Calculated properties

According to PBEsol, SrCaS2O8 (R-3) has an elastic stiffness coefficient c13 of 40.72 GPa, an elastic stiffness coefficient c33 of 68.44 GPa, an elastic stiffness coefficient c44 of 38.53 GPa, a Poisson's ratio (Voigt–Reuss–Hill average) of 0.298, a polycrystalline P-wave velocity of 5.157 km s⁻¹ and a polycrystalline transverse sound velocity of 2.769 km s⁻¹.
According to r2SCAN, Nb2Al (I4/mmm) has an elastic stiffness coefficient c13 of 110.5 GPa, an elastic stiffness coefficient c33 of 226.1 GPa, an elastic stiffness coefficient c44 of 35.25 GPa, a Poisson's ratio (Voigt–Reuss–Hill average) of 0.359, a polycrystalline P-wave velocity of 5.717 km s⁻¹ and a polycrystalline transverse sound velocity of 2.683 km s⁻¹.
At the r2SCAN level, BeIn2SiN4 (I-42m) shows an elastic stiffness coefficient c13 of 137.2 GPa, an elastic stiffness coefficient c33 of 278.9 GPa, an elastic stiffness coefficient c44 of 114.1 GPa, a Poisson's ratio (Voigt–Reuss–Hill average) of 0.282, a polycrystalline P-wave velocity of 7.141 km s⁻¹ and a polycrystalline transverse sound velocity of 3.933 km s⁻¹.
According to r2SCAN+D3(BJ), Ca6SO2Cl6 (P-31m) has an elastic stiffness coefficient c13 of 12.23 GPa, an elastic stiffness coefficient c33 of 32.76 GPa, an elastic stiffness coefficient c44 of 8.34 GPa and a Poisson's ratio (Voigt–Reuss–Hill average) of 0.281.